Crystal, System, Method, Remark, Calculated band gap (counting any defect levels) [eV]
layered hexagonal (held flat) Al0.75Sc0.25N with C on 2.08% of the anion sites and O on 2.08% of the anion sites, "zero stress, one Al36Sc12CN46O special quasirandom structure (SQS)", LDA, the same calculation in HSE06 missed its lab check, 1.4
"wurtzite AlN with Mg on 25% of the cation sites and Hf on 25% of the cation sites, with the dopants filling whole columns along c", "stress-free, Al24Mg12Hf12N48 cell", HSE06, this method missed its lab check, 3.9